Compound & Symmetry & Functional & Result \\
\hline
YAuSe2 & Pc, #7 & r2SCAN meta-GGA & electron effective mass along [001] 0.11 m0; electron effective mass along [010] 0.55 m0; effective electron mass along a* 3.4 m0 \\
Sr2AcPaAs4 & P2/m, #10 & r²SCAN+rVV10 & energy separation ΔE to the next valence band 0.23 eV \\